First-principles data

PET-OMAD-S (machine-learned potential) predicts that A15-type V3Ge (-0.5% axial strain in the [001] direction) has a lowest ω_opt(Γ) (< 0 if imaginary) of 136.5 cm^-1.

DFT (PBEsol) predicts that Y3LuZn2In2 [I4mm] has a vL (polycrystal) of 4.065 km s⁻¹, a vt (polycrystal) of 2.299 km s⁻¹ and an elastic Debye temperature θD of 266.8 K.

PET-OMat-S (machine-learned potential) predicts that ordered ScTe1.75Se0.25 [#8] has a shear modulus (VRH average) of 23.49 GPa, a Young's modulus E in the Hill approximation of 60.75 GPa, a maximum phonon frequency at Γ (simulation cell) of 229.5 cm^-1, a ΔE_mix vs. Immm ScTe2 and Immm ScSe2 of 8.569 meV/atom, a Poisson's ratio (Hill) of 0.293 and a vL (polycrystal) of 3.662 km s⁻¹.

HLE17 gives Pb2Ge2STe3 [#160] ((0001)-plane biaxial strain: +3.6%, cell clamped out of plane) a calculated electronic band gap of 1.44 eV.

SOGGA11-X predicts that InGaAsP [#115] has a mean atomic volume of 24.3 Å³/atom.

OFR2 predicts that BaSrPtI [P21/m] has an electronic DOS in a window of about ±0.4 eV centered on the Fermi energy of 0.448 states/eV per atom.

WC predicts that ordered Ca0.25Sr0.75S [#65] (remark: doubtful: it includes the strain energy of another functional's geometry) has a formation energy from the elements of -2.20 eV atom⁻¹.

SCAN+rVV10 predicts that YCo2Ni2Sn [#65] has a mean atomic volume of 15.3 Å³/atom.

MACE-MPA-0 (machine-learned potential) gives In2SnSb [#160] a mean atomic volume of 30.4 Å³/atom.

GFN1-xTB (tight binding) gives ordered Sn0.2Ge0.8 [#74] ((100) biaxial strain, ε = -1.2%) a mean atomic volume of 25.5 Å³/atom.

r2SCAN meta-GGA predicts that BaSrCrTaO6 [F-43m] (at 2 GPa) (remark: not the ground state) has a mean atomic volume of 12.5 Å³/atom.

HSE06 hybrid DFT gives Sc3AlC [P63/mmc] a formation energy from the elements of -0.61 eV atom⁻¹.

r2SCAN+rVV10 gives CdHg2MgS4 [#8] a harmonic mean of the directional hole effective masses of 0.308 m₀.

r2SCAN+D3(BJ)-ATM+SOC predicts that CsAg2Cl3 [#71] has a formation energy from the elements of -1.22 eV atom⁻¹.

r2SCAN+rVV10 predicts that PbSi3C3Sn [#6] ((001) biaxial strain, ε = +2%) has an electronic DOS in a window of about ±0.2 eV centered on the Fermi energy of 0.286 states/eV per atom, an elastic strain energy of 8.775 meV/atom and an average in-plane stress (σxx + σyy)/2 (tensile > 0) of 4.403 GPa.

MGGAC predicts that Mo3Cu [#10] has a calculated electronic band gap of 0.00 eV.